Calculated properties

compound  symmetry  case  functional  result
TaNbCr<sub>4</sub>C<sub>4</sub>N<sub>2</sub>  Imm2  -  HSE06 hybrid DFT  density of states within about 0.4 eV of the Fermi energy 0.168 states/eV per atom; mixing enthalpy with respect to Amm2 NbCr<sub>2</sub>C<sub>2</sub>N and Amm2 TaCr<sub>2</sub>C<sub>2</sub>N 0.086 meV/atom
TiNbCo2NiAl  C2/m  -  DFT-LDA  density of states within about 0.4 eV of the Fermi energy 0.969 states/eV per atom
MgTi2O4  Cmcm  -  r2SCAN meta-GGA  density of states within about 0.4 eV of the Fermi energy 0.424 states/eV per atom; ω<sub>max</sub>(Γ) of the simulation cell 639.0 1/cm
Nb<sub>3</sub>Ag<sub>2</sub>  Fmmm  -  HISS  density of states within about 0.4 eV of the Fermi energy 0.488 states/eV per atom
NbO2  Cm  -  rVV10  density of states within about 0.4 eV of the Fermi energy 0.502 states/eV per atom
ordered PtSe<sub>1.2</sub>Te<sub>0.8</sub>  P3m1  under 1 GPa pressure  r²SCAN+D3(BJ)  density of states within about 0.4 eV of the Fermi energy 0.302 states/eV per atom
LiSn  P2/m  -  OFR2  density of states within about 0.4 eV of the Fermi energy 0.285 states/eV per atom
WSn<sub>3</sub>S<sub>6</sub>Te<sub>2</sub>  P3m1  -  r²SCAN+rVV10  density of states within about 0.4 eV of the Fermi energy 0.198 states/eV per atom
BaZnF5  C2/c  -  r2SCAN meta-GGA  density of states within about 0.4 eV of the Fermi energy 0.611 states/eV per atom
Zr<sub>2</sub>ScPt<sub>3</sub>Pd<sub>3</sub>In<sub>3</sub>  Imm2  -  GAM  density of states within about 0.4 eV of the Fermi energy 0.601 states/eV per atom
NbCo<sub>3</sub>Al<sub>2</sub>  P4/mmm  -  r²SCAN+rVV10  density of states within about 0.4 eV of the Fermi energy 0.504 states/eV per atom
chromium diselenide (CrSe<sub>2</sub>)  P-3m1  -  rVV10  density of states within about 0.4 eV of the Fermi energy 0.639 states/eV per atom; DOS spin polarization near E<sub>F</sub> 67.68 %; ω<sub>max</sub>(Γ) of the simulation cell 244.9 1/cm; maximum local spin moment 2.520 μ_B
HfPt  P4/nmm  -  r²SCAN+SOC  density of states within about 0.4 eV of the Fermi energy 0.715 states/eV per atom
Zr<sub>2</sub>VC<sub>3</sub>  P4/mmm  -  DFT (PBEsol)  density of states within about 0.4 eV of the Fermi energy 0.385 states/eV per atom; isotropic shear modulus μ (Hill approximation) 174.0 GPa; isotropic Young's modulus in the Voigt–Reuss–Hill (VRH) scheme 423.3 GPa; single-crystal elastic constant C11 468.2 GPa; single-crystal elastic constant C12 161.0 GPa; single-crystal elastic constant C13 109.2 GPa
La<sub>2</sub>NiZnB  P4/mmm  -  DFT-LDA  density of states within about 0.4 eV of the Fermi energy 0.812 states/eV per atom
TaPt<sub>6</sub>Si<sub>4</sub>  P-6m2  -  mBEEF  density of states within about 0.4 eV of the Fermi energy 0.414 states/eV per atom
Sn<sub>3</sub>MoS<sub>6</sub>Se<sub>2</sub>  P3m1  -  rVV10  density of states within about 0.4 eV of the Fermi energy 0.294 states/eV per atom
ScCoIr<sub>2</sub>B<sub>2</sub>  Cccm  biaxially strained by +2% in the (010) plane  r2SCAN meta-GGA  density of states within about 0.4 eV of the Fermi energy 0.422 states/eV per atom; E<sub>strain</sub> 13.10 meV/atom; average in-plane normal stress (+ tensile, − compressive) 8.537 GPa
ZrTiPSe<sub>2</sub>  P2/m  -  HSE12s  density of states within about 0.4 eV of the Fermi energy 0.300 states/eV per atom
BaIrGe<sub>3</sub>  Fmm2  -  r2SCAN meta-GGA  density of states within about 0.4 eV of the Fermi energy 0.387 states/eV per atom
4Hb-tantalum disulphide  P6<sub>3</sub>/mmc  -  WC  density of states within about 0.4 eV of the Fermi energy 0.524 states/eV per atom
rock salt zirconium(IV) carbide  Fm-3m  -  vdW-DF-cx  density of states within about 0.4 eV of the Fermi energy 0.158 states/eV per atom
HfW<sub>3</sub>Se<sub>7</sub>Te  P3m1  -  r²SCAN+D3(BJ)  density of states within about 0.4 eV of the Fermi energy 0.133 states/eV per atom
A15 V<sub>3</sub>Ir  -  -  rMS-RPBEl  density of states within about 0.4 eV of the Fermi energy 0.720 states/eV per atom
BaCuGe<sub>3</sub>  I4mm  -  LAK  density of states within about 0.4 eV of the Fermi energy 0.219 states/eV per atom
LaCuZn<sub>2</sub>Ge  Fmm2  -  AM05  density of states within about 0.4 eV of the Fermi energy 0.394 states/eV per atom
LiCa<sub>4</sub>P<sub>3</sub>N<sub>6</sub>  Im-3m  -  SCAN+rVV10  density of states within about 0.4 eV of the Fermi energy 0.328 states/eV per atom
PbGe5SiC  Pmm2  -  HISS+SOC  density of states within about 0.4 eV of the Fermi energy 0.054 states/eV per atom; mixing enthalpy with respect to Pmm2 PbGe<sub>5</sub>Si<sub>2</sub> and Pmm2 PbGe<sub>5</sub>C<sub>2</sub> 56.28 meV/atom
Sc<sub>3</sub>SiC  Pm-3m  -  DFT-LDA  density of states within about 0.4 eV of the Fermi energy 0.442 states/eV per atom
Co<sub>6</sub>In<sub>2</sub>CN  Fm-3m  -  DFT-LDA  density of states within about 0.4 eV of the Fermi energy 1.000 states/eV per atom; maximum local spin moment 0.000 μ_B; DOS spin polarization near E<sub>F</sub> -30.75 %
HfAg<sub>5</sub>  P4/mmm  -  DFT (PBEsol)  density of states within about 0.4 eV of the Fermi energy 0.499 states/eV per atom; ω<sub>max</sub>(Γ) of the simulation cell 175.3 1/cm
ZrMo2S8  C2/m  -  r²SCAN+D3(BJ)  density of states within about 0.4 eV of the Fermi energy 0.175 states/eV per atom